{"compound": "OH-terminated α-cristobalite SiO₂(101), 4.9 single SiOH/nm²", "system": "reaction O-SiH2I* + H2O + H2O → O-SiH2(OH)* + HI + H2O (co-reactant's ligand exchange; following O-H* + SiH2I2 → O-SiH2I* + HI; the grafted Si is bonded to one O of the surface), 1.63 nm² simulation cell", "method": "RPBE//r2SCAN+rVV10", "remark": "r2SCAN+rVV10 missed its lab check on barriers; a higher saddle may lie on the way", "activation barrier from an intermediate [eV]": 0.17, "transition-state energy relative to the separated reactants [eV]": 0.24, "reverse activation energy from an intermediate [eV]": 0.63, "maximum uphill energy along the full pathway through desorption, from any state to any later one [eV]": 0.90}